| formula | system | method | remark | ionisation energy from the bulk band edge (mean of both faces) [eV] |
|---|---|---|---|---|
| a free-standing (100) film of 8 cation layers cut from tetragonal (P42/nmc) Hf0.5Zr0.5O2 | indexed on a 3.6 × 3.6 × 5.2 Å cell, Hf and Zr in alternate planes, with 3 NH3 taken up on each face per 37 Å² cell | one-shot HSE06 on r2SCAN+rVV10 orbitals and geometries | this method missed its lab check; some molecules are loosely bound and turn easily; sensitive to the arrangement of H; the k-mesh can miss a band edge | 6.21 |